DFT results

With DFT-PBEsol, we obtain for orthorhombic TaNb<sub>4</sub>Mo (space group Cmmm) a longitudinal speed of sound in a polycrystal of 4.859 km/s, a transverse speed of sound in a polycrystal of 1.863 km/s and an elastic Debye temperature of 244.1 K. With PET-OMat-S (machine-learned potential), we obtain for triclinic InB<sub>3</sub>AsPSb<sub>2</sub> (space group P1) a longitudinal speed of sound in a polycrystal of 5.485 km/s, a transverse speed of sound in a polycrystal of 3.224 km/s and an elastic Debye temperature of 400.8 K. With SOGGA, we obtain for orthorhombic AgRuGa (space group Pmmm) a longitudinal speed of sound in a polycrystal of 4.822 km/s, a transverse speed of sound in a polycrystal of 2.405 km/s and an elastic Debye temperature of 308.8 K. Calculations on Rh7Al (space group Fm-3m) with PET-MAD-S 1.6 (machine-learned potential) yield a longitudinal speed of sound in a polycrystal of 6.042 km/s, a transverse speed of sound in a polycrystal of 3.434 km/s and an elastic Debye temperature of 475.9 K.